Crystal  Space group  Case  Functional  Remark  Result
2H-aluminium nitride  -  substitutional B impurity at the Al site next to a substitutional Hf impurity at the Al site, charge +1, atom: Hf with 5 N at 2.02 to 2.87 Å, part of the defect  r²SCAN  -  net Bader charge on Hf in the ground state 2.24 e
zinc-blende indium(III) phosphide  F-43m  substitutional Os impurity at the In site, overall spin moment 0 μB when the defect charge is +1, 1 μB when it is 0  HSE06  such values missed their lab check  E_rel (q = +1, from the q = 0 geometry) 0.18 eV; S (q = +1, from the q = 0 geometry) 11; accepting-mode phonon energy ħΩ for charge state +1, along the +1/0 configuration coordinate 14 meV; E_rel (q = 0, from the q = +1 geometry) 0.18 eV; S (q = 0, from the q = +1 geometry) 11; accepting-mode phonon energy ħΩ for charge state 0, along the +1/0 configuration coordinate 15 meV
zinc-blende gallium(III) phosphide  F-43m  substitutional Mg impurity at the Ga site next to a substitutional O impurity at the P site, charge -2, atom: Mg with 1 O at 1.98 Å, 3 P at 2.58 to 2.63 Å and 1 Ga at 2.88 Å, part of the defect  r2SCAN ΔSCF  such values missed their lab check, which had only other elements; one k-point can split like atoms by about 0.3 eV; the frozen core may make Mg's shifts 10 to 20% too large  Mg 2p BE shift referenced to the magnesium-on-gallium defect with charge -1 0.24 eV; initial-state component of the Mg 2p XPS chemical shift, referenced to magnesium substituting for gallium in the -1 charge state 0.14 eV; core-hole screening contribution to the Mg 2p binding-energy shift with respect to substitutional Mg_Ga with charge -1 0.10 eV
rocksalt MgO with 2 substitutional B_Mg and 1 V_Mg per 16 f.u.  -  lowest arrangement found, stress-free, space group Fmm2, pseudocubic axes a ≤ b ≤ c, single domain at 0 K and fixed strain  r2SCAN+rVV10 with PBEsol's Born charges and ε∞  this method missed its lab check; r2SCAN+rVV10 misses the rise in permittivity seen in real (Be,Mg)O films  minimum principal static relative permittivity 8.14; median eigenvalue of the static permittivity tensor ε_s 8.62; largest principal zero-frequency dielectric constant 11.3
gaseous CrO2(OH)(OtBu)⁺  -  doublet, cation of: (tert-butoxo)(hydroxo)dioxochromium  ωB97X-D3(BJ)  the ion is at best metastable  smallest chromium–oxygen internuclear separation (central atom to ligand) 1.528 angstrom; largest Cr–O separation between centre and ligand 1.860 angstrom; smallest angle subtended at chromium by two bonded oxygen atoms 106 deg; widest angle at chromium between two Cr–O bonds 114 deg
dinickel silicide  Pnma  vacancy-mediated migration of Sn, Ni sublattice, paired with V_Ni, lattice parameters b < a < c, rich limits at the elemental references or the onset of spontaneous vacancy formation, other compounds not considered  RPBE on r2SCAN geometries  the same calculation in r2SCAN missed its lab check; an upper bound; diffusion in real samples may be far faster  diffusion activation energy at the equilibrium vacancy concentration under Ni-rich conditions 1.85 eV; diffusion activation energy at the equilibrium vacancy concentration under Si-rich conditions 1.08 eV
exit-channel complex of the protolysis Mo(CH2CHCH2)4(g) + HI(g) → Mo(CH2CHCH2)3I(g) + CH3CHCH2(g)  -  spin singlet  ωB97X-D3(BJ)  -  S − ΣS(free reactants) at 298 K, 1 bar -78.0 J/(mol K); sum of Hirshfeld charges on the atoms of the first reactant 0.21 e
Ir  Fm-3m  cleavage through a sheet of La on Ir sites in the (111) plane, 3.91 La per nm² or 1 per 4 primitive cells of the plane, neutral cell, cut between atomic planes 2.22 Å apart  r²SCAN  r2SCAN probably overstates the clean faces' magnetism  rigid separation energy in the large-separation limit 4.010 J/m^2
amorphous oxide with a metal composition of In:Ga:Zn = 3:2:1  -  O atom (bonded to 3 In and 1 Ga; 3.81 Å from the defect) at an O vacancy holding one H (charge +1; as H on metal; the missing O was bonded to 3 In; nearest metals In at 2.0 Å, In at 2.5 Å, In at 3.2 Å, In at 3.3 Å and Ga at 3.5 Å)  LAK on r2SCAN geometries  such values missed their lab check; a learned potential made the glass; the sign means little, as η is near 1  ¹⁷O quadrupole coupling C_Q (eQV_zz/h) -2.14 MHz
ZnO (wurtzite), Be content 8.33% of cation sites  -  (0001) film, ε_xx = ε_yy = +3%, single SQS cell (Zn44Be4O48), single ferroelectric domain  GGA-PBEsol  the same calculation in r2SCAN+rVV10 missed its lab check  substrate-clamped piezoelectric constant d33,f in the out-of-plane direction 9.80 pm/V
third transition state in the aqueous cleavage of the Ge-Ge bond of Ge(OH)F2-GeH3 (a cluster model of germanium) by F⁻  -  3 further explicit waters, etchant at 1 mol/L, associative path; at this point: 2 H transfers  ωB97M-V/SMD//B3LYP-D4  -  partial charge on the central Ge from IAO population analysis 1.88 e; intrinsic atomic orbital (IAO) charge of the departing germanium -0.35 e
amorphous Ga-Zn oxide (Ga:Zn = 1:1)  -  Zn atom (bonded to 4 O; 3.41 Å from the defect) at an O vacancy (charge +2; the missing O was bonded to 2 Ga and 1 Zn; nearest metals Ga at 1.6 Å, Ga at 2.0 Å, Zn at 2.0 Å, Zn at 3.0 Å and Zn at 3.4 Å)  HSE06 on r2SCAN geometries  such values missed their lab check; a learned potential made the glass; includes a lasting rearrangement of the glass  C_Q(⁶⁷Zn) -13.3 MHz
SiHCl3 adsorbed on hydroxylated hexagonal La2O3(0001), with 10.0 OH per nm²  -  coverage 0.83 per nm², reacted: split into SiHCl2 (on O) and Cl (on La), 1 Si-Cl bond opened  HSE06-D3//r2SCAN+rVV10  not checked against measurements; one of several forms of this termination; the surface is metastable, as it has a lower form; other products may be lower  reactive adsorption energy E_ads vs. gas-phase adsorbate (more negative = stronger binding) -3.12 eV
P-4m2 phase of Si3Ge with bismuth substituted for 1.04% of its silicon atoms (3.8×10²⁰ dopants per cm³)  -  long-range-ordered alloy, q = 0 dopant with periodic images, nearest neighbors 2 Si and 2 Ge, r2SCAN lattice of the undoped host, site point group mm2, no SOC  TASK on r2SCAN geometries  the same calculation in HSE06 missed its lab check; another form is close in energy, and other methods may prefer it; the sampled k-points may miss some valleys  m*_opt (undoped host + jellium, same electron concentration) 0.431 m₀; Drude plasma frequency of the pristine host with the same electron concentration and a uniform compensating background 1.10 eV
bare GaN(10-10)  -  ordered monolayer of the thiol C11H25NS (R-SH → RS* + H*, R = 11-aminoundecyl, H* on a surface anion), 4.06 molecules per nm², 2 per cell  BEEF-vdW on rev-vdW-DF2 geometries  this kind of calculation missed its lab check; such changes were mostly too negative  ΔWF upon coating (vacuum-level offset, band bending not included) -0.89 eV
bare θ-TaN(0001), ending in Ta  -  F atom (in F4Mo; bonded to Mo; one of 2 alike) of reacted MoF6 (split into F4Mo (on Ta) and 2 × F (on Ta)), at a coverage of 1.12/nm²  r2SCAN on r2SCAN+rVV10 geometries  the surface is metastable, as it has a lower form; other products may be lower  net Bader charge of the fluorine atom in the ground state -0.62 e; Bader charge on F in the core-hole state, including the charge of the hole 0.01 e; gain in QTAIM electron population of the adsorbate due to the core hole (exaggerates the charge transfer) 0.78
interstitial O near the interface of SiO2 on 4H-SiC(11-20)  -  1.0 Å into the amorphous SiO2 from interface 2, bonded to 2 Si at charge +2, bonded to 2 Si at charge -2, Fermi level at the VBM of 4H-SiC, against O2 molecules  HSE06  one site in one model; includes a wider rearrangement of the stack; the defect moves or rebonds away from this site; its depth differs with its charge; not checked against measurements  E_f (q = +2) -4.86 eV; E_f (q = +1) -2.92 eV
zinc-blende gallium(III) arsenide  -  Ga-on-As antisite defect next to a Ga-on-As antisite defect, charge 0, spin 1, about Cs symmetry, nucleus: As with 4 Ga at 2.44 to 2.46 Å, 4.11 Å from the atom with the most spin, mean of 2 alike  HSE06  the ground state is unsure; the isotropic part lacks core polarization; in a test radical the isotropic part was over 25% off the all-electron value  arsenic-75 hyperfine tensor eigenvalue with the smallest absolute value 6.76 MHz; ⁷⁵As A-tensor principal value (second largest in magnitude) 8.30 MHz; ⁷⁵As principal hyperfine coupling constant of largest magnitude 29.8 MHz
a-InGaO (In:Ga = 3:1)  -  In atom (bonded to 6 O at 2.09 to 2.36 Å), no defects, quench #6  r²SCAN  such values missed their lab check, which had only other elements; a learned potential made the glass  C_Q(¹¹⁵In) 170 MHz; electric-field-gradient (EFG) asymmetry η 0.58
addition reaction Ir(acac)(g) + CH4(g) → IrH(acac)(CH3)(g)  -  acac: acetylacetonate  ωB97M-V//ωB97X-D3(BJ)  -  transmission coefficient κ (Eckart tunneling, highest TS, 100 °C) 1; transmission coefficient κ (Eckart tunneling, highest TS, 200 °C) 1; transmission coefficient κ (Eckart tunneling, highest TS, 300 °C) 1; transmission coefficient κ (Eckart tunneling, highest TS, 400 °C) 1
Al2SbAs  P-4m2  Mo in an interstitial position, chemically ordered alloy, growth conditions giving the lowest formation energy, Δμ(Mo) = -0.18 eV with respect to elemental Mo  r2SCAN+rVV10 with HSE06 band edges  a lower state may be missing; not checked against measurements  formation energy at the VBM for charge state +2 1.63 eV; formation energy at the VBM for charge state +1 1.87 eV; formation energy at the VBM for charge state 0 2.71 eV; defect formation energy E^f for a mid-gap Fermi level 2.53 eV
α-AlF3(01-12) with a single AlF3 ad-unit  -  ligand transfer F* + Al(NMe2)3 → NMe2* + AlF(NMe2)2, which hands NMe2 to the added Al atom (originally bonded to 5 F), lateral cell area of 1.92 nm²  HSE06-D3(BJ)//r2SCAN+rVV10  not checked against measurements; the product has a lower form  reaction energy from the strongest-bound state located to the separated products 2.85 eV
N_O + H near the interface of amorphous HfO2 on amorphous InGaZn4O7  -  depth in a-InGaZn4O7 = 0.5 Å, relative to interface 1  r²SCAN  one site in one model; shallow levels aren't counted; the passivant doesn't stay bonded at the defect; a nearby site is lower; a lower state of another sort isn't counted; includes a wider rearrangement of the stack; a more oxidized form may be more stable; its depth differs with its charge  q(E_F = E_VBM), a-InGaZn4O7 6 e
a-GaZnO (Ga:Zn = 1:5)  -  O atom (neighbours Ga at 1.95 Å (which has 3 O), Zn at 1.96 Å (4 O), Ga at 1.96 Å (5 O), Zn at 2.07 Å (4 O); 3.03 Å from the defect) at an O vacancy with one H 2.8 Å away (charge -1; as H on metal; the missing O was bonded to 1 Ga and 2 Zn; the metals nearest to the vacant site are Zn at 1.5 Å, Ga at 1.6 Å, Zn at 1.9 Å, Zn at 3.2 Å and Zn at 3.5 Å)  r²SCAN  not checked against measurements; a learned potential made the glass; metals trap two of the electrons, and in HSE06 such forms are almost never as stable as charge +1; without the cell's charged background, about 0.2 eV higher per unit of positive charge; with the core hole its sign may differ  initial-state ΔBE(O 1s) vs. the O mean in the defect-free film 0.43 eV; O 1s BE shift (initial state only, same atom, defective minus pristine) -0.48 eV